Simulation summary

- Y16Ru5In14 (space group #10): r²SCAN 4d-projected electron count per Y site in the occupied bands 2.0, centre of gravity of the occupied Y 4d states with respect to the Fermi energy -1.90 eV, 4d-projected electron count per Ru site in the occupied bands 7.5, centre of gravity of the occupied Ru 4d states with respect to the Fermi energy -1.85 eV, 5s-projected electron count per In site in the occupied bands 1.1, centre of gravity of the occupied In 5s states with respect to the Fermi energy -5.74 eV
- IrAuZn2 (space group #139), 193Ir Mössbauer resonance: r²SCAN Ir isomer shift relative to Ir metal -1.01 mm/s
- SrPdAl9 (space group P63/mmc): r²SCAN reflectance at a wavelength of 450 nm 72 %, reflectance at a wavelength of 550 nm 68 %, reflectance at a wavelength of 633 nm 69 %, reflectance at a wavelength of 650 nm 69 %
- C20H16N14Ni (space group #2): r2SCAN+rVV10 shifted to the HSE06 gap E_onset (direct absorption, α = 1/μm) 4.32 eV, theoretical absorption onset energy minus bandgap 0.71 eV, E_onset (direct absorption, α = 10/μm) 5.42 eV, optical absorption coefficient for vertical transitions at a wavelength of 589 nm 0.00 per μm, ideal solar conversion efficiency of a 0.5 micron thick PV cell without phonon-assisted absorption 0.2 %